First-principles data

PBEsol run on α-beryllia, phosphorus at the oxygen position (P_O), zero net charge, N↑ − N↓ = 1 (remark: its small supercell probably lowers the symmetry; from a small supercell, whose images affect the defect strongly) finished: shortest P–Be interatomic distance = 1.92 Å, separation of phosphorus from its 2nd nearest neighbouring beryllium atom = 1.95 Å, separation between phosphorus and its 3rd closest neighbouring beryllium atom = 1.98 Å, separation between phosphorus and its 4th closest neighboring beryllium atom = 1.99 Å